Computed values

Compound; Space group; Case; Functional; Volume [Å³ per atom]
ScAuSe2; P3m1, #156; -; PET-MAD-S 1.6 (machine-learned potential); 26
SnZr2HfS8; C2/m, #12; -; PET-OMAD-S+D3(BJ) (machine-learned potential); 21
AgHgPd2; C2/m, #12; +2% biaxial strain in the (010) plane; r2SCAN; 17
CuBi; P63/mmc; -; PBE; 22